DFT results

R3m-phase InGaZnO<sub>4</sub> doped on the Ga site at Ce/(Ce + Ga) = 25 at.% (3.1×10²¹ Ce atoms/cm³), crystal with Ga and Zn in separate layers, periodic array of neutral dopants, at the undoped r2SCAN lattice, site symmetry 3m by DFT (r2SCAN) (remark: not checked against measurements) -> mean nearest-neighbour distance of cerium 2.168 angstrom, minimum nearest-neighbour distance of Ce 2.134 angstrom, d<sub>max</sub>(Ce–NN) 2.223 angstrom, deviation of the cerium position from the ideal site 0.14 angstrom, M<sub>tot</sub> per dopant 0.85 μB, average first-nearest-neighbor (1NN) distance at the host site prior to substitution 1.932 angstrom